DFT results

Within r2SCAN meta-GGA, Al$_{4}$Y$_{4}$O$_{11}$ (P1) is found to have a calculated minimum direct energy gap of 2.46 eV.

Within r2SCAN+U+rVV10, Mn$_{4}$SiO$_{7}$TeCl$_{2}$ (P2$_{1}$/m) is found to have a calculated minimum direct energy gap of 2.80 eV and a calculated band gap including spin-orbit coupling of 2.76 eV.